molybdenum (#229), N–vacancy complex, N coordinated by 5 Mo, vacancy formation energy included, N referenced to gas-phase N2; RPBE on rescaled r²SCAN geometries (remark: not checked against measurements); heat of solution without zero-point correction 1.88 eV; heat of solution with the ZPE correction calculated in r2SCAN 1.90 eV
N on O's site in amorphous InGaZnO4 of low density (4.75 g/cm³), at an O site originally bonded to Ga at 1.86 Å, Ga at 1.89 Å, In at 2.23 Å; r2SCAN (remark: a learned potential made the glass; not checked against measurements, and a related check on crystals missed; a single hole may be bound too weakly; one site in one model; includes a lasting rearrangement of the glass); effective U parameter (correlation energy) -0.30 eV
the reaction CH2C(CH2)NH* → CH2C(CH2)N* + H* on Al-terminated θ-CuAl2(001); optB88-vdW//rev-vdW-DF2 (remark: the same calculation in rev-vdW-DF2 missed its lab check; the surface itself rearranges); activation energy (Ea) relative to the adsorbed reactant state 1.41 eV
Si27C18O45H54 model of organosilicate glass (SiCOH) with a methyl-to-silicon ratio of 2:3, one CO2 molecule, TS geometry at one supercell's bottleneck, centred 1.68 Å from the nearest atom of the empty host, with a closest O–H contact of 2.33 Å; r²SCAN+rVV10 (remark: the glass is a bond-switching model); highest harmonic normal-mode frequency of the gas species with the glass network fixed 2410 1/cm; harmonic vibrational frequency of the guest's 2nd highest mode with the glass atoms frozen 1350 1/cm; 3rd highest harmonic frequency of the guest (host atoms fixed) 640 1/cm; rigid-host harmonic frequency ω of guest mode 4 (in descending order of frequency) 640 1/cm; rigid-host harmonic frequency ω of guest mode 5 (in descending order of frequency) 160 1/cm; rigid-host harmonic frequency ω of guest mode 6 (in descending order of frequency) 110 1/cm
amorphous Al2O3 with 7.2 OH per nm², reaction Si(nBu)(OH)3 → C4H11O3Si* + H* (by O-H scission; Si(nBu)(OH)3 = butyltrihydroxysilane), 1.11 nm² cell, gas at 10 Pa; transition-state theory on rev-vdW-DF2//r²SCAN+rVV10 (remark: this method missed its lab check on sticking probabilities; crowded by its periodic images; one patch of a glass that a learned potential made; the product can fall back, so it assumes a further step that takes 1 s; the slab has a lower form); log10 of net reaction events per site per second at 150 °C, disregarding competing reactions -5.3; log10 of net reaction events per site per second at 250 °C, disregarding competing reactions -4.5; log10 of net reaction events per site per second at 350 °C, disregarding competing reactions -6.1; log10 of net reaction events per site per second at 450 °C, disregarding competing reactions -7.6
the reaction AlBrCl2* → AlBrCl* + Cl* on Al-terminated Al3Ta(110); harmonic transition-state theory on optB88-vdW//rev-vdW-DF2 (remark: the same calculation in rev-vdW-DF2 missed its lab check on barriers); log10(kf/s⁻¹) at 200 °C 7.8; log10(kf/s⁻¹) at 300 °C 8.7; log10(kf/s⁻¹) at 400 °C 9.4; log10 of the reverse reaction rate per site in s⁻¹ at unit coverages and 300 °C 12.2; log10 of the reactive sticking probability at 300 °C 0.0
OSiO adsorbed on Al/Rh-terminated RhAl(110); r²SCAN+rVV10//rev-vdW-DF2 (remark: the same calculation in rev-vdW-DF2 missed its lab check); formation energy relative to H2O(g), SiH4(g) and H2(g) -2.44 eV
loss of OH from HfCl3(OH) to give HfCl3 in the gas phase; CCSD(T)//ωB97X-D3(BJ) (remark: not checked against measurements); energy required to break the bond at T = 0 K 5.80 eV
the reaction MoOBr3* → MoBr3* + O* on Si-terminated Mo3Si(110); rev-vdW-DF2; dTS(Mo-O), breaking bond 2.55 Å; magnitude of the imaginary frequency at the transition state in the rigid-slab approximation 152 1/cm; net adsorbate charge at the transition state from Bader analysis -2.00 e; zero-point energy correction to the forward activation energy -0.03 eV
pair of neutral W and Ir atoms in vacuum, collision treated classically, repulsive wall only, lowest state found, as a function of relative translational energy; scalar-relativistic PBE0 (remark: not checked against measurements); momentum-transfer cross section at 100 eV 5.11 Å²; momentum-transfer cross section at 300 eV 3.54 Å²; momentum-transfer cross section at 1000 eV 2.17 Å²; momentum-transfer cross section at 3000 eV 1.29 Å²
alpha-V3S, cell and coordinates from the r²SCAN meta-GGA; HSE06 + Boltzmann transport with a constant relaxation time (remark: the same calculation in r2SCAN missed its lab check on Hall coefficients for a constant mean free path); ordinary Hall coefficient R0 at 295 K in a weak field parallel to a (negative for electron-like carriers) -7.74 ×10⁻¹⁰ m³/C; normal Hall coefficient at 295 K in a weak magnetic field parallel to c (negative for n-type conduction) 2.27 ×10⁻¹⁰ m³/C; direction-averaged ordinary low-field Hall coefficient RH at 295 K (negative for electrons) -4.40 ×10⁻¹⁰ m³/C
ligand-exchange equilibrium [BF2(OH)2]⁻ + HF ⇌ [BF3(OH)]⁻ + H2O in water; ωB97M-V/C-PCM//B3LYP-D4 with no outer waters (remark: not checked against measurements, and ωB97M-V/SMD's mean absolute error on binding constants is 8.1 log units); common logarithm of the reaction equilibrium constant at 25 °C 9.0
stepped silicon (001)-(2×1) surface, rebonded SB edge structure, all other surface sites capped by H, reaction Si3H8(g) → SiH(SiH3)2* + H* (dissociative adsorption) at the two atoms of the upper terrace's last dimer (bare Si and bare Si), lateral cell area of 4.73 nm²; transition-state theory on r²SCAN+rVV10 (remark: this method missed its lab check on barriers); base-10 logarithm of the per-site rate (s⁻¹, per free site) of barrier crossing from the gas at 1 Torr and 400 °C 2.1; base-10 logarithm of the per-site rate (s⁻¹, per free site) of barrier crossing from the gas at 1 Torr and 600 °C 1.8; base-10 logarithm of the per-site rate (s⁻¹, per free site) of barrier crossing from the gas at 1 Torr and 800 °C 1.6; base-10 logarithm of the per-site rate (s⁻¹, per free site) of barrier crossing from the gas at 1 Torr and 1000 °C 1.6; log10(k/s⁻¹) from the adsorbed state at 400 °C 10.8; log10(k/s⁻¹) from the adsorbed state at 600 °C 11.1
Ru(0001) (clean surface), reaction Ru(tmm)(CO)3 → Ru(tmm)(CO)2* + CO* (Ru(tmm)(CO)3 = tricarbonyl(trimethylenemethane)ruthenium) at a full inhibitor layer of methanesulfonic acid (bound by MeSO3H → CH3SO3* + ½ H2; 5.7 per nm²), 1.57 nm² supercell, gas pressure 10 Pa; transition-state theory on rev-vdW-DF2//r²SCAN+rVV10 (remark: not checked against measurements; a structure isn't fully relaxed; an inhibitor lifts off the surface, over an unknown barrier; from a constrained structure, not a true saddle; includes a rearrangement of the surface; the final products' energy is unknown; the inhibitors move aside, over an unknown barrier; with estimated vibrations); log10 of net reaction events per site per second at 150 °C, disregarding competing reactions -53.8; log10 of net reaction events per site per second at 250 °C, disregarding competing reactions -43.8; log10 of net reaction events per site per second at 350 °C, disregarding competing reactions -36.9
formation of Mo(H2O)(NH)* from Mo(NH2)(OH)* on the Mo/N-terminated (001) surface of β-Mo2N; harmonic transition-state theory on r²SCAN+rVV10//rev-vdW-DF2 (remark: the same calculation in rev-vdW-DF2 missed its lab check on barriers; the program warned about an electronic state); log10(kf/s⁻¹) at 200 °C -7.1; log10(kf/s⁻¹) at 300 °C -3.4; log10(kf/s⁻¹) at 400 °C -0.9
pair of neutral Nb and Bi atoms in vacuum, lowest unrestricted SCF solution located; scalar-relativistic r²SCAN; number of unpaired electrons (nα − nβ) at r = 1.6 Å 4; number of unpaired electrons (nα − nβ) at r = 1.8 Å 4; number of unpaired electrons (nα − nβ) at r = 2 Å 2; number of unpaired electrons (nα − nβ) at r = 2.2 Å 2